First-principles data

Sn(NMe2)4 adsorbed on hydroxylated wurtzite ZnO(10-10), with 3.0 terminal OH, 3.0 bridging OH and 3.0 H2O per nm², coverage 0.75 per nm², intact by r2SCAN+rVV10 (remark: at best metastable, as a reacted form is lower in r2SCAN+rVV10) -> net Bader charge on the adsorbate 0.05 e, vacuum level shift on adsorption -0.03 eV
atomic Cl adsorbed on Si-terminated CoSi2(111) precovered with 3.4 (EtCp) per nm², 1.49 nm² cell by rev-vdW-DF2 (remark: the layer rearranges into a lower form than its reference) -> net Bader charge on the adsorbate -0.72 e, work function change on adsorption 0.07 eV, highest harmonic wavenumber of the adsorbate 250 cm-1
SiH₃SiH₂SiH₂ on NiSi(111) (Ni/Si termination) precovered by 1-dimethylamino-2-propoxide at 1.9 per nm², 1.54 nm² cell, dmap: 1-dimethylamino-2-propoxide by rev-vdW-DF2 (remark: the layer has a lower arrangement that the search missed) -> net Bader charge on the adsorbate -0.14 e, work function change on adsorption 1.07 eV, highest harmonic wavenumber of the adsorbate 2143 cm-1
HNMe2 adsorbed on fluorinated bixbyite In2O3(111), with 10.1 F per nm², non-dissociative adsorption, θ = 0.56 nm⁻² by r2SCAN+rVV10 (remark: one of several forms of this termination) -> net Bader charge on the adsorbate 0.19 e, vacuum level shift on adsorption -0.55 eV
H2O2 adsorbed on Rh(111) precovered with 1.9 (MeCp) per nm², 1.57 nm² cell by rev-vdW-DF2 -> net Bader charge on the adsorbate -0.11 e, work function change on adsorption 0.16 eV, highest harmonic wavenumber of the adsorbate 3295 cm-1
atomic H adsorbed on Al-terminated Al3Ta(110) precovered with 17.2 Al per nm², 1.4 nm² cell by rev-vdW-DF2 -> net Bader charge on the adsorbate -0.83 e, work function change on adsorption -0.06 eV, highest harmonic wavenumber of the adsorbate 1045 cm-1
CCC on Al/Cu-terminated θ-CuAl₂(101) by rev-vdW-DF2 (remark: the surface itself rearranges) -> net Bader charge on the adsorbate -2.75 e, work function change on adsorption (one adsorbate per 1.41 nm²) 0.17 eV, highest harmonic wavenumber of the adsorbate 1720 cm-1
Cl adatom on mixed-terminated (Ru/Si) CsCl-type RuSi(110) in the presence of 12.3 adsorbed O per nm², lateral cell area: 0.97 nm² by rev-vdW-DF2 (remark: the surface itself rearranges; the layer rearranges into a higher form than its reference, and a lower one may exist; an adsorbed state may be short-lived; the layer has a lower arrangement that the search missed; the search may have missed a lower arrangement of the layer; may include a further rebuilding of the surface) -> net Bader charge on the adsorbate -0.71 e, work function change on adsorption 0.23 eV, highest harmonic wavenumber of the adsorbate 352 cm-1
RuO4 adsorbed on Si0.5Ge0.5(100), with OH on each dimer's Si and H on its Ge, on alternate sides of the row, coverage 0.82 per nm², intact by r2SCAN+rVV10 (remark: one random arrangement of the alloy; at best metastable, as a reacted form is lower in r2SCAN+rVV10; a bond of the surface opens) -> net Bader charge on the adsorbate -1.77 e, vacuum level shift on adsorption 0.70 eV
SiMe3Cl adsorbed on fluorinated α-Al2O3(1-102), with 8.2 terminal F and 8.2 bridging F per nm², coverage 0.82 per nm², intact by r2SCAN+rVV10 (remark: the surface is metastable, as it has a lower form; a bond of the surface opens) -> net Bader charge on the adsorbate 0.10 e, vacuum level shift on adsorption -2.71 eV
SiHI₂ on Si-terminated tetragonal WSi₂(112) with 4.8 CH₃ nm⁻² preadsorbed, lateral cell area: 1.24 nm² by rev-vdW-DF2 (remark: the surface itself rearranges; the layer rearranges into a higher form than its reference, and a lower one may exist) -> net Bader charge on the adsorbate -0.36 e, work function change on adsorption 0.56 eV, highest harmonic wavenumber of the adsorbate 2043 cm-1
CH₃OH* on Ru(101̄5) bearing 1.2 pre-adsorbed 1,3-cyclohexadiene (chd) molecules per nm², 1.69 nm² cell, chd: 1,3-cyclohexadiene by rev-vdW-DF2 -> net Bader charge on the adsorbate -0.02 e, work function change on adsorption -0.20 eV, highest harmonic wavenumber of the adsorbate 3260 cm-1
MoH2Cp2 adsorbed on Si-terminated tetragonal MoSi2(112) precovered with 7.3 H per nm², lateral cell area: 1.65 nm² by rev-vdW-DF2 (remark: the surface itself rearranges) -> net Bader charge on the adsorbate 0.23 e, work function change on adsorption -1.45 eV, highest harmonic wavenumber of the adsorbate 3166 cm-1
CpZr(NMe₂)₃ on bare Al(111), non-dissociative adsorption, θ = 0.91 nm⁻² by r2SCAN+rVV10 (remark: partly dissociated, with a bond stretched by over 18%; some Bader basins are ill defined) -> net Bader charge on the adsorbate -0.67 e
atomic C adsorbed on Ir(111) precovered with 3.9 N per nm², 1.03 nm² cell by rev-vdW-DF2 -> net Bader charge on the adsorbate -0.44 e, work function change on adsorption 0.12 eV, highest harmonic wavenumber of the adsorbate 608 cm-1
O* on Mo(321) with 9.0 pre-adsorbed CO* per nm², lateral cell area: 1.11 nm² by rev-vdW-DF2 (remark: the layer rearranges into a higher form than its reference, and a lower one may exist; the layer has a lower arrangement that the search missed; the search may have missed a lower arrangement of the layer) -> net Bader charge on the adsorbate -1.02 e, work function change on adsorption -0.04 eV, highest harmonic wavenumber of the adsorbate 529 cm-1
CO₂ adsorbed on silicon (100)-(2×1) terminated with one F per dimer atom, non-dissociative adsorption, θ = 0.85 nm⁻² by r2SCAN+rVV10 (remark: at best metastable, as a reacted form is lower in r2SCAN+rVV10) -> net Bader charge on the adsorbate -0.01 e, vacuum level shift on adsorption -0.07 eV
CoCp(CO)2 adsorbed on GaN(0001), with NH2 on three in four of the top Ga atoms and NH3 on the rest, non-dissociative adsorption, θ = 0.95 nm⁻² by r2SCAN+rVV10 (remark: the slab has an unscreened polarization field) -> net Bader charge on the adsorbate -0.02 e, vacuum level shift on adsorption -0.38 eV
NbI₅ adsorbed on the Si-terminated NbSi₂(101̄2) surface precovered with 13.7 Si atoms/nm², lateral cell area: 1.53 nm² by rev-vdW-DF2 (remark: the surface itself rearranges; the layer has a lower arrangement that the search missed) -> net Bader charge on the adsorbate -0.62 e, work function change on adsorption 0.42 eV, highest harmonic wavenumber of the adsorbate 206 cm-1